Calculated properties

clean iridium (111) surface, ordered monolayer of the carboxylic acid C12H25NO2 (R-COOH → RCOO* + ½ H2, R = 11-aminoundecyl), surface density 5.24 molecules per nm², 1 in each cell by optB88-vdW on rev-vdW-DF2 geometries (remark: not checked against measurements; noisy by about 0.05 eV) -> bare-surface work function Φ_0 5.77 eV
free-standing θ-Al₂O₃(010) slab (C2/m) with 10 cation layers, Miller indices referred to a 11.8 × 2.9 × 5.6 Å cell, 6 H₂O adsorbed per 64 Å² surface cell on each side by r²SCAN+rVV10 (remark: not checked against measurements) -> cation layer 1–2 spacing change vs. bulk (layer 1 at surface, avg. of both sides) 1.4 %, cation layer 2–3 spacing change vs. bulk (layer 1 at surface, avg. of both sides) -0.8 %, cation layer 3–4 spacing change vs. bulk (layer 1 at surface, avg. of both sides) 0.7 %, cation layer 4–5 spacing change vs. bulk (layer 1 at surface, avg. of both sides) -0.6 %, cation layer 5–6 spacing change vs. bulk (layer 1 at surface, avg. of both sides) 0.5 %